Computed values

crystal & symmetry & system & functional & remark & result \\
\hline
[Fe(CH$_{3}$S)(H$_{2}$O)$_{5}$]2+ cation in aqueous media & - & octahedral, sextet, ligand bound by 1 thiol S; ligand, in any protonation state: methanethiolate & ωB97M-V/SMD//B3LYP-D4 with 12 explicit outer waters & a ligand is largely a radical, so the oxidation state is only formal & total IAO charge on the outer water molecules 0.67 e \\
AlMe3 adsorbed on 4H-SiC(000-1), with one H on each top C atom & - & molecular adsorption, coverage 1.02 nm⁻² & rev-vdW-DF2//r2SCAN+rVV10 & not checked against measurements; counts from the monomer, though the vapour can be largely dimers & E$_{ads}$ (negative for stable adsorption) -0.42 eV \\
H-capped Si(110) with H bonded 1:1 to the top-layer Si atoms & - & C atom (in CHF2; bonded to H and 2 F, and to Si of the surface) of reacted CF2 (turned into CHF2 (with H from the slab, on Si)), adsorbed at an areal density of 0.80/nm² & HSE06 ΔSCF on r2SCAN+rVV10 geometries & other products may be lower & C 1s core ionization energy (relative to the vacuum level of the surface with no adsorbate, calibrated using one experimental peak) 293.01 eV \\
non-crystalline In–Ga–Zn oxide with [In]:[Ga]:[Zn] = 1:1:2 & - & O atom (bonded to 1 In, 1 Ga and 1 Zn; 1.58 Å from the defect) at interstitial H (charge +1; as a hydroxyl; nearest metals In at 2.5 Å, Zn at 2.5 Å, In at 2.7 Å, In at 2.7 Å and Zn at 2.7 Å) & DFT (r2SCAN) & such values missed their lab check; a learned potential made the glass & nuclear quadrupole coupling constant C_Q of ¹⁷O -3.31 MHz; η$_{Q}$ 0.84 \\
ScAl7N8 & Cm & interstitial Na, an ordered alloy & DD-RSH-CAM & a lower state may be missing; the carriers may be the host's own; this method missed its lab check on levels & free-to-bound emission linewidth at 300 K (hole capture in charge state 0) 0.72 eV \\
two-atom system of uncharged In and Xe in free space & - & for the lowest-energy unrestricted determinant found & scalar-relativistic r2SCAN & - & mean-square total spin ⟨S²⟩ at a distance of 0.8 Å 3.77; mean-square total spin ⟨S²⟩ at a distance of 0.9 Å 0.76; mean-square total spin ⟨S²⟩ at a distance of 1 Å 0.77; mean-square total spin ⟨S²⟩ at a distance of 1.1 Å 0.76; mean-square total spin ⟨S²⟩ at a distance of 1.2 Å 0.76; mean-square total spin ⟨S²⟩ at a distance of 1.3 Å 0.76 \\
non-crystalline In–Ga–Zn oxide with [In]:[Ga]:[Zn] = 3:1:1 & - & In atom (bonded to 5 O and 1 H; to 6 O without the defect; 1.85 Å from the defect) at an O vacancy holding one H (charge -1; as H on metal; the missing O was bonded to 2 In and 2 Zn; nearest metals Ga at 1.6 Å, In at 1.6 Å, Zn at 2.1 Å, Ga at 3.2 Å and Zn at 3.4 Å) & DFT (r2SCAN) & not checked against measurements; a learned potential made the glass; it may ionize in a larger cell; metals trap two of the electrons, and in HSE06 such forms are almost never as stable as charge +1; without the cell's charged background, about 0.2 eV higher per unit of positive charge; with the core hole its sign may differ & In 1s XPS binding energy shift (initial-state approximation) referenced to the mean of all In sites in the defect-free film -0.15 eV; In 1s binding energy shift in the initial-state approximation, relative to the same atom without the defect -0.14 eV \\
gaseous Mo(O)H2 & - & name: dihydridooxomolybdenum & PBE0-D3(BJ)//ωB97X-D3(BJ) & not checked against measurements & first vertical ionization energy 9.49 eV; IP_ad 8.34 eV; vertical electron affinity (VEA) 1.16 eV \\